Calculated properties

Formula; System; Theory; Remark; Eb = E_slab + E_atom − E_slab+atom [eV]
single Nb adatom on clean MgO(100); unreacted with the surface; HSE06+D3(BJ)//r2SCAN+rVV10; the same calculation in r2SCAN+rVV10 missed its lab check; 1.82
single In adatom on clean NiAl(110); unreacted with the surface; RPBE; the same calculation in r2SCAN+rVV10 missed its lab check; 2.19
Nb/β-Mo2N(001) (single adatom, clean surface); unreacted with the surface; PBEsol; "the same calculation in r2SCAN+rVV10 missed its lab check; the program warned about an electronic state"; 6.09